DFT results

With HISS, we obtain for orthorhombic ScMo5 [Cmmm] a density of states within about 0.2 eV of the Fermi energy of 0.415 states/eV per atom.

Calculations on orthorhombic VCr2Fe6 [Immm] with PBEsol (remark: doubtful) yield a volume of 11 Å3/atom.

With PBEsol, we obtain for Ra2AsI [R-3m] a softest optical mode frequency at q = 0 (negative if unstable) of 50.18 1/cm.

With r2SCAN+rVV10, we obtain for a neutral vacancy on the bismuth sublattice (V_{Bi}) (site 2 of 2) in rhombohedral Ca3BiO6 [R-3] (supercell of 40 atoms) a density of states within about 0.4 eV of the Fermi energy of 0.186 states/eV per atom.

Calculations on orthorhombic K2Li2TiSe4 [C222] with r2SCAN yield a theoretical energy gap of 2.1 eV.

Calculations on trigonal HgAs2 [P-3m1] with PET-OMAD-S+D3(BJ) (machine-learned potential) yield a formation energy of 0.1 eV/atom.

Calculations on ZrInTe [I4/mmm] with MACE-MPA-0 (machine-learned potential) yield a VRH shear modulus G of 37.91 GPa, an E_VRH of 98.18 GPa, an elastic constant C11 of 107.1 GPa, an elastic constant C12 of 75.01 GPa, an elastic constant C13 of 52.63 GPa and an elastic constant C33 of 144.7 GPa.

Calculations on Ge substituting for P (site 1 of 3) in Ga2Al3P5 [I-4m2] (1 in 25) with optB88-vdW yield a theoretical largest eigenvalue gap in the neighborhood of the Fermi level of 1.427 eV and a theoretical E_gap (HOMO-LUMO) of 0.000 eV.